DFT results

Q: What does r2SCAN give for Ni5MgSc (P1, triclinic) (remark: the magnetic order is undecided)?
A: The largest atomic moment is 0.40 μB, the size of the spin polarisation at Fermi level is 40 % and the lead of parallel spins over the best other order is 2 meV per magnetic atom.

Q: What does r2SCAN give for MoTl2Se4 (C2, monoclinic)?
A: The energy of formation is -0.50 eV per atom.

Q: What does r2SCAN give for W5SrGe3 (Cmcm, orthorhombic)?
A: The energy of formation is 0.10 eV per atom.

Task: estimate the r²SCAN+rVV10 result for Ti2O7S (Ibam, orthorhombic).
Answer: net moment 0.00 μB per atom

Q: What does PBEsol+DMFT at 600 K with a fixed double counting give for MgCo8Ru3 (P-3m1) (double counting: fixed, bands: pbesol, kelvin: 600)?
A: The magnetic ions' share of the states at the poorer edge of the gap by DMFT, taken as 0 if there is no gap or a wide band sets it is 0.00 %.

Q: What does r2SCAN give for NiMnCrNbTi (P4/nmm, tetragonal)?
A: The density is 7.50 g/cm³, the energy above competing phases is 53 meV/atom, the cohesive energy is 4.62 eV/atom and the states at Fermi level is 0.44 per eV per atom.

Q: What does r2SCAN give for Sn4Pd5CoHf4 (P-42m, tetragonal)?
A: The energy of formation is -0.63 eV per atom.

Q: What does r2SCAN give for a silver metasilicate(010) slab (Aem2, orthorhombic)?
A: The surface energy is 0.29 J/m².